DFT results

At the r²SCAN level, Ti2InC [P63/mmc] shows an electrical resistivity due to phonon scattering at room temperature in the direction of highest conductivity, calculated with r²SCAN of 8.74 μΩ cm, a maximum-to-minimum directional resistivity ratio from the r²SCAN functional of 4.82, a ρph(77 K) from Ziman's formula with r2SCAN of 1.05 μΩ cm, a r2SCAN relative temperature coefficient of the electron-phonon resistivity, d(ln ρ)/dT, at room temperature of 0.43 % per K, a Drude scattering time τ at room temperature of 31.4 fs and an intraband plasma energy at the r2SCAN level of 3.62 eV.
At the r²SCAN level, ScZrN2 [R-3m] shows an electrical resistivity due to phonon scattering at room temperature in the direction of highest conductivity, calculated with r²SCAN of 13.16 μΩ cm, a maximum-to-minimum directional resistivity ratio from the r²SCAN functional of 1.07, a ρph(77 K) from Ziman's resistivity formula of 0.74 μΩ cm, a r2SCAN relative temperature coefficient of the electron-phonon resistivity, d(ln ρ)/dT, at room temperature of 0.48 % per K, a r2SCAN Drude scattering time τ at room temperature of 8.5 fs and an intraband plasma energy at the r2SCAN level of 6.55 eV.
According to r²SCAN, L10 NiZn has an electrical resistivity due to phonon scattering at room temperature in the direction of highest conductivity, calculated with r²SCAN of 2.55 μΩ cm, a maximum-to-minimum directional resistivity ratio from the r²SCAN functional of 1.95, a ρph(77 K) from Ziman's formula with r2SCAN of 0.59 μΩ cm, a r2SCAN relative temperature coefficient of the electron-phonon resistivity, d(ln ρ)/dT, at room temperature of 0.361 % per K, a Drude scattering time τ at room temperature of 31.0 fs and an intraband plasma energy at the r2SCAN level of 6.47 eV.
According to r²SCAN, CaZn [Cmcm] has an electrical resistivity due to phonon scattering at room temperature in the direction of highest conductivity, calculated with r²SCAN of 11.39 μΩ cm.
According to r²SCAN, CrB-type vanadium monoboride has an electrical resistivity due to phonon scattering at room temperature in the direction of highest conductivity, calculated with r²SCAN of 8.86 μΩ cm, a maximum-to-minimum directional resistivity ratio from the r²SCAN functional of 1.53, a ρph(77 K) from Ziman's resistivity formula of 0.36 μΩ cm, a r2SCAN relative temperature coefficient of the electron-phonon resistivity, d(ln ρ)/dT, at room temperature of 0.49 % per K, a r2SCAN Drude scattering time τ at room temperature of 28.1 fs and an intraband plasma energy at the r2SCAN level of 4.15 eV.
According to r²SCAN, CoNiBe2 [Fm-3m] has an electrical resistivity due to phonon scattering at room temperature in the direction of highest conductivity, calculated with r²SCAN of 3.40 μΩ cm, a maximum-to-minimum directional resistivity ratio from the r²SCAN functional of 1, a ρph(77 K) from Ziman's resistivity formula of 0.25 μΩ cm, a r2SCAN relative temperature coefficient of the electron-phonon resistivity, d(ln ρ)/dT, at room temperature of 0.45 % per K, a r2SCAN Drude scattering time τ at room temperature of 39.2 fs and an intraband plasma energy at the r2SCAN level of 6.06 eV.
At the r²SCAN level, ThB2C2 [P4/mbm] shows an electrical resistivity due to phonon scattering at room temperature in the direction of highest conductivity, calculated with r²SCAN of 16.74 μΩ cm, a maximum-to-minimum directional resistivity ratio from the r²SCAN functional of 1.45, a ρph(77 K) from Ziman's formula with r2SCAN of 1.52 μΩ cm, a r2SCAN relative temperature coefficient of the electron-phonon resistivity, d(ln ρ)/dT, at room temperature of 0.439 % per K, a r2SCAN Drude scattering time τ at room temperature of 10.2 fs and an intraband plasma energy at the r2SCAN level of 5.07 eV.
According to r²SCAN, LuHgIn2 [P4/mmm] has an electrical resistivity due to phonon scattering at room temperature in the direction of highest conductivity, calculated with r²SCAN of 12.23 μΩ cm, a maximum-to-minimum directional resistivity ratio from the r²SCAN functional of 1.01, a ρph(77 K) from Ziman's formula with r2SCAN of 2.67 μΩ cm, a r2SCAN relative temperature coefficient of the electron-phonon resistivity, d(ln ρ)/dT, at room temperature of 0.342 % per K, a r2SCAN Drude scattering time τ at room temperature of 11.3 fs and an intraband plasma energy at the r2SCAN level of 5.95 eV.